Calculated properties

Formula & Space group & System & Method & Remark & Result & observed \\
\hline
MnFe₃Al₂ & No. 65 & - & rMS-RPBEl & - & electronic DOS in a window of about ±0.4 eV centered on the Fermi energy 0.984 states/eV per atom; spin polarization ratio near the Fermi energy 50.71 %; maximum local spin moment 2.541 Bohr magnetons & - \\
Ba₂NaIn & No. 71 & - & PBEsol & - & electronic DOS in a window of about ±0.4 eV centered on the Fermi energy 1.002 states/eV per atom & - \\
V₆CrMo₃ & No. 38 & - & r2SCAN & - & electronic DOS in a window of about ±0.4 eV centered on the Fermi energy 1.069 states/eV per atom; max. Γ phonon freq. (computed cell) 300.6 cm-1; ΔH_mix relative to V₃Cr₂ (I4/mmm) and V₃Mo₂ (I4/mmm) 15.59 meV per atom & - \\
Hf₅ZrO₆ & No. 174 & strained +1.5% in shear between [11̄00] and [0001] & r2SCAN & - & electronic DOS in a window of about ±0.4 eV centered on the Fermi energy 0.042 states/eV per atom; strain energy 1.270 meV per atom; τ 2.168 GPa & - \\
Ga₃NSb₂ & No. 25 & lattice parameters set to Ga₃NAs₂ values & LAK & - & electronic DOS in a window of about ±0.4 eV centered on the Fermi energy 0.139 states/eV per atom & - \\
Mg2AgZn3 & R-3m & - & HSE06 & - & electronic DOS in a window of about ±0.4 eV centered on the Fermi energy 0.218 states/eV per atom & - \\
InGaAl₂N₃As & No. 6 & - & OFR2 & - & electronic DOS in a window of about ±0.4 eV centered on the Fermi energy 0.115 states/eV per atom; ΔH_mix relative to Ga₂Al₂N₃As (Pm) and In₂Al₂N₃As (Pm) 50.89 meV per atom & - \\
Sr₂MoH₂ & No. 69 & - & PBEsol & - & electronic DOS in a window of about ±0.4 eV centered on the Fermi energy 0.657 states/eV per atom; spin polarization ratio near the Fermi energy -62.28 %; max. Γ phonon freq. (computed cell) 992.0 cm-1 & - \\
VFe & C2/c & - & r2SCAN & doubtful & electronic DOS in a window of about ±0.4 eV centered on the Fermi energy 0.781 states/eV per atom; spin polarization ratio near the Fermi energy 33.51 %; max. Γ phonon freq. (computed cell) 329.5 cm-1; maximum local spin moment 2.375 Bohr magnetons & VFe (CsCl type, ordered, Pm-3m): ordered moment = 1.14 μB (for Fe, approximate, derived from sublattice moments of 80% ordered sample) \\
PdZn5 & P2/m & - & PBEsol & - & electronic DOS in a window of about ±0.4 eV centered on the Fermi energy 0.242 states/eV per atom & - \\
PbTe & No. 62 & lattice parameters set to TiTe values & LDA & - & electronic DOS in a window of about ±0.4 eV centered on the Fermi energy 0.367 states/eV per atom; max. Γ phonon freq. (computed cell) 226.2 cm-1 & - \\
ordered Sr₁.₅Ca₀.₅Ag₃In & No. 6 & - & PBEsol & - & electronic DOS in a window of about ±0.4 eV centered on the Fermi energy 0.544 states/eV per atom; max. Γ phonon freq. (computed cell) 156.4 cm-1; ΔH_mix relative to Sr₂Ag₃In (Cm) and Ca₂Ag₃In (Cm) 2.816 meV per atom & - \\
Co₄RuWSi₄ & No. 65 & - & HSE06 & - & electronic DOS in a window of about ±0.4 eV centered on the Fermi energy 0.497 states/eV per atom; G_H 53.78 GPa; E_VRH 150.2 GPa; max. Γ phonon freq. (computed cell) 541.3 cm-1; Poisson's ratio (Hill) 0.396; v_L (polycrystal) 5.963 km/s & - \\
CVMo & P2/m & - & r2SCAN & - & electronic DOS in a window of about ±0.4 eV centered on the Fermi energy 0.496 states/eV per atom; max. Γ phonon freq. (computed cell) 736.7 cm-1; ΔH_mix relative to CV₂ (P3̄m1) and CMo₂ (P3̄m1) -23.50 meV per atom & - \\
Ta3W2Cu & P4/mmm & - & SOGGA11 & - & electronic DOS in a window of about ±0.4 eV centered on the Fermi energy 0.875 states/eV per atom & - \\
Hf₂ZrS₂Se₂Te₂ & No. 12 & - & r2SCAN+D3(BJ) & - & electronic DOS in a window of about ±0.4 eV centered on the Fermi energy 0.141 states/eV per atom; max. Γ phonon freq. (computed cell) 316.2 cm-1; ΔH_mix relative to Hf₃S₂Se₂Te₂ (C2/m) and Zr₃S₂Se₂Te₂ (C2/m) -7.426 meV per atom & - \\
ordered Ba₂Sb₀.₅P₀.₅ & No. 63 & - & r2SCAN & doubtful & electronic DOS in a window of about ±0.4 eV centered on the Fermi energy 0.482 states/eV per atom & - \\
ZrTi₅N₆ & No. 164 & - & PBEsol & - & electronic DOS in a window of about ±0.4 eV centered on the Fermi energy 0.383 states/eV per atom; G_H 193.8 GPa; E_VRH 475.9 GPa; single-crystal elastic constant C11 534.0 GPa; single-crystal elastic constant C12 145.8 GPa; single-crystal elastic constant C13 189.3 GPa & - \\
Ni₅AuPd₂ & No. 65 & - & PBEsol & - & electronic DOS in a window of about ±0.4 eV centered on the Fermi energy 1.473 states/eV per atom; spin polarization ratio near the Fermi energy -61.02 %; G_H 77.30 GPa; E_VRH 206.3 GPa; max. Γ phonon freq. (computed cell) 277.0 cm-1; maximum local spin moment 0.772 Bohr magnetons & - \\
ordered Ti₂Sn₀.₅Ge₀.₅AsTe₂ & No. 121 & pressure: 3 GPa & BEEF-vdW & - & electronic DOS in a window of about ±0.4 eV centered on the Fermi energy 0.582 states/eV per atom & - \\
VO₃ & No. 166 & - & MS-PBEl & - & electronic DOS in a window of about ±0.4 eV centered on the Fermi energy 0.571 states/eV per atom; maximum local spin moment 0.000 Bohr magnetons & - \\
FeCoTe₂ & No. 164 & - & PBEsol & - & electronic DOS in a window of about ±0.4 eV centered on the Fermi energy 1.018 states/eV per atom; max. Γ phonon freq. (computed cell) 241.9 cm-1; ΔH_mix relative to CoTe (P63/mmc) and FeTe (P63/mmc) 19.77 meV per atom & - \\
GaAl₅N₅P & No. 156 & (0001) biaxial strain, ε = +1% & MGGAC & - & electronic DOS in a window of about ±0.4 eV centered on the Fermi energy 0.055 states/eV per atom & - \\
Pd₅Pb₇ & No. 107 & lattice parameters set to Pd₅Sn₇ values & HSE06 & - & electronic DOS in a window of about ±0.4 eV centered on the Fermi energy 0.349 states/eV per atom & - \\
PdO₂ & No. 205 & - & SCAN+rVV10 & - & electronic DOS in a window of about ±0.4 eV centered on the Fermi energy 0.676 states/eV per atom & - \\
Hf2ZrZn3Al6 & C2/m & - & rev-vdW-DF2 & - & electronic DOS in a window of about ±0.4 eV centered on the Fermi energy 0.274 states/eV per atom; ΔH_mix relative to HfZnAl₂ (P4/mmm) and ZrZnAl₂ (P4/mmm) 0.097 meV per atom & - \\
AlAu & No. 164 & 2/2 superlattice & HSE06 & - & electronic DOS in a window of about ±0.4 eV centered on the Fermi energy 0.279 states/eV per atom & - \\
Cu₂VTe₃S & No. 8 & - & SCAN+rVV10 & - & electronic DOS in a window of about ±0.4 eV centered on the Fermi energy 0.450 states/eV per atom; ΔH_mix relative to Cu₂VS₄ (P4̄2m) and Cu₂VTe₄ (P4̄2m) -15.88 meV per atom & - \\
NbW₃S₈ & No. 12 & - & LDA & - & electronic DOS in a window of about ±0.4 eV centered on the Fermi energy 0.390 states/eV per atom & - \\
Sc6Se5S & P-62m & - & r2SCAN-L & - & electronic DOS in a window of about ±0.4 eV centered on the Fermi energy 0.690 states/eV per atom; ΔH_mix relative to ScS (P63/mmc) and ScSe (P63/mmc) 4.593 meV per atom & - \\
Cd₃Mn₃S₂Se₄ & No. 164 & - & PBEsol+SOC & not the ground state & electronic DOS in a window of about ±0.4 eV centered on the Fermi energy 0.352 states/eV per atom; maximum local spin moment 4.111 Bohr magnetons; maximum absolute local orbital moment 0.018 Bohr magnetons & - \\
PbGe₅SiC & No. 25 & - & BEEF-vdW & - & electronic DOS in a window of about ±0.4 eV centered on the Fermi energy 0.113 states/eV per atom & - \\